First-principles data

formula, space group, system, theory, remark, result
Mo3Fe, Pm-3n, at the lattice parameters of V3Fe, AM05, -, electron spin polarization in an energy window around EF 10.76 %; largest local magnetic moment (spin contribution) 0.330 μ_B
RbAlAsH, P6_3mc, -, DFT (r2SCAN), -, elastic Debye temperature θD 313.3 K
Mn3FePd4, P2/m, -0.5% isotropic strain within the (001) plane, DFT (r2SCAN), -, total magnetic moment per atom 2.11 μ_B/atom
RuPtPdCu, F-43m, -, DFT (r2SCAN), -, density of states N(E) averaged over approximately EF ± 0.2 eV 0.701 states/eV per atom; avg. Fermi velocity vF 2.877 10⁵ m/s; electron spin polarization in an energy window around EF -36.72 %; largest local magnetic moment (spin contribution) 2.247 μ_B
CoRhPtNi, Pmmm, -, DFT (LDA), -, density of states N(E) averaged over approximately EF ± 0.2 eV 1.496 states/eV per atom; avg. Fermi velocity vF 2.865 10⁵ m/s; electron spin polarization in an energy window around EF -22.78 %; largest local magnetic moment (spin contribution) 1.700 μ_B
Tl2CuMnCl6, C2/m, spins parallel, HSE12, -, largest local magnetic moment (spin contribution) 4.308 μ_B
MgPb3S3Se, R3m, -, AM05, doubtful: the gap is so narrow that the bands may be inverted, electron effective mass 0.25 m0
C2H6Zn, P2_1/c, at p = 8 GPa, HSE12s, -, calculated minimum direct band gap 5.725 eV; orientationally averaged effective hole mass (harmonic average) 1.320 m0